compound	space group	system	theory	remark	binding energy (positive if they attract) (La_Al(0) + v_Al(0) → La_Al–v_Al(0)) [eV]
alpha-Al2O3	R-3c	substitutional lanthanum impurity at the aluminum site neighboring the aluminum vacancy	PBE0	La_Al–v_Al(0) can rearrange into a lower defect; the host may rearrange around La_Al–v_Al(0); La_Al–v_Al can rearrange into a lower defect; v_Al can rearrange into a lower defect	2.55